amorphous indium-zinc oxide (2:1 In:Zn), O atom (bonded to 3 In and 1 Zn; 3.50 Å from the defect) at an O vacancy holding one H (charge +1; as H on metal; the missing O was bonded to 4 In; nearest metals In at 2.1 Å, In at 2.2 Å, In at 2.4 Å, In at 2.8 Å and Zn at 3.7 Å) | r2SCAN meta-GGA (remark: not checked against measurements; a learned potential made the glass; the structure isn't a minimum in HSE06; without the cell's charged background, about 0.2 eV higher per unit of positive charge; with the core hole its sign may differ) | ΔEB(O 1s, initial state) with respect to the pristine-film O average -0.12 eV | initial-state O 1s core-level shift (CLS) from the same atom's binding energy in the pristine structure 0.06 eV